Crystal, Symmetry, Case, experiment, Method, Remark, Result
TiGa2F8, C2/m, "(010) surface, 6.9 Å film", -, HSE06, -, theoretical band gap 4.57 eV
La₈SiSb₅, I4̄, -, -, r2SCAN+SOC, -, D(E) averaged from about 0.4 eV below to about 0.4 eV above EF 0.876 states/eV per atom
NiCu₂Al, R3m, -, -, EAM (force field), doubtful: it relaxed to a cell whose proportions differ from the given one's by over 8%; without LO-TO splitting, top zone-centre optical mode 285 cm^-1
Y₇Pd₂S₂, -, "(010) thin film, ~15 Å thick, indexed on the ordered crystal's axes, outermost Y replaced by La", -, SG4, -, D(E) averaged from about 0.2 eV below to about 0.2 eV above EF 1.128 states/eV per atom
Ti₂TaAl₃(010), Cmmm, 11.9 Å thick, -, HSE06, doubtful: it includes the strain energy of another functional's geometry, surface energy σ 1.76 J/m^2
Cu₂SnS₂Se(110), Cmc2₁, 11.6 Å thick, -, N12-SX, -, theoretical minimum direct band gap 0.641 eV
FeAl6, Cmcm, "Zr substituting for Al (site 2 of 3), 1 in 24", -, AM05, doubtful: it includes the strain energy of another functional's geometry, substitution energy E_sub -0.37 eV
Ga2Al3P4As, Imm2, "neutral As-on-Al antisite (site 2 of 3), 30-atom cell", -, r2SCAN, -, mean radial displacement of the defect's first coordination shell (positive outward) 0.138 Å; largest displacement of a host atom 0.157 Å
AuAl, Pnma, "(100) surface, 15.5 Å film", "bulk AuAl (phase not stated): band gap = 0 eV (metallic, no gap)", rVV10, -, theoretical band gap 0.00 eV
WSnS2Se2, -, "Te substituting for Se (2-fold site) in a sheet, 8.33% Te", -, HSE06, doubtful, work function 5.92 eV
Sc₂FeAl₄Ge₂, I4/mmm, -, -, PBEsol, -, compression modulus 102 GPa
ordered In₀.₅Ga₀.₅Se, P3m1, "nanosheet, N = 2 layers", -, r2SCAN+D3(BJ), -, electron affinity 4.45 eV